Q: What does optB88-vdW give for SnInNb6 (space group Pm-3, #200) (+1% [001] uniaxial strain)?
A: The calculated bandgap energy is 0.0 eV.

Q: What does DD-RSH-CAM give for GaAl2Sb3 (space group R3, #146)?
A: The calculated min. direct gap is 1.093 eV.